Calculated properties

Formula, Symmetry, Method, Remark, Result
AgBa₂Fe₂N₃, "Cc, no. 9", PBEsol+DMFT, -, maximum dynamically screened moment of a d shell in the paramagnetic state 3.212 μ_B; highest instantaneous on-site magnetic moment of the d electrons 3.369 μ_B
Br₂ILi, "R3̄m, no. 166", DFT-PBEsol, without LO-TO splitting, highest-frequency Γ mode without LO–TO splitting 228 cm-1